Calculated properties

Q: What does HSE06 hybrid DFT give for the (11-20) surface of trigonal Hg1 Mg1 Te2 (P3m1) (film thickness 4.6 Å)?
A: The IP is 6.09 eV.